At the PBEsol on r2SCAN+rVV10 geometries level, a free-standing (100) slab of antipolar orthorhombic (Pbca) Hf0.5Zr0.5O2 with 6 cation layers (indexed on a 10.0 × 5.2 × 5.1 Å cell, Hf and Zr in alternate planes, with 2 HF taken up on each face per 27 Å² cell) (remark: not checked against measurements; sensitive to the arrangement of H) shows a magnitude of the vacuum-level step across the film of 0.00 eV.